Computed values

Formula  Symmetry  Method  Mean plasma frequency [eV]
ZrCu2Si2  I4/mmm, #139  r²SCAN, from the Fermi surface  2.96
FeRhIr4  Cmmm, #65  r²SCAN, from the Fermi surface  4.36